Within PBEsol, cubic Au2Zn [Fd-3m, no. 227] is found to have a lowest ω_opt(Γ) (< 0 if imaginary) of -60.64 cm-1.

tetragonal Al5P3As2 [I-4m2, no. 119] (-2.25% isotropic strain within the (110) plane) was studied in GFN1-xTB (tight binding), where its V/N equals 21.0 Å3/atom.